compound  symmetry  system  theory  upper cut-off frequency enclosing 50% of the integrated spectral thermal conductivity κ(ω) [1/cm]  upper cut-off frequency enclosing 90% of the integrated spectral thermal conductivity κ(ω) [1/cm]
BaGdFe2O5  Pmma  at 300 K  r2SCAN+U  54  264